Computed values

| crystal | case | functional | remark | log10 of the Cu(111)/Si3N4 uptake rate ratio at 150 °C | log10 of the Cu(111)/Si3N4 uptake rate ratio at 250 °C |
|---|---|---|---|---|---|
| bare Cu(111) versus amorphous Si3N4 with 4.3 NH2 and 4.3 NH per nm² | initial uptake of tetrakis(tert-butoxo)hafnium after the inhibitor 3-hexyne (100 Pa; a layer with a one-molecule gap in each cell wherever it stays), precursor at 10 Pa | transition-state theory on rev-vdW-DF2//r2SCAN+rVV10 (no better than guessing on published processes) | this method missed its lab check on sticking probabilities; first steps on ideal surfaces, not a film's selectivity; one patch of a glass that a learned potential made; the slab has a lower form; this approach missed its lab check on selectivity; uptake on Cu(111) is rough | -2.0 | -13.5 |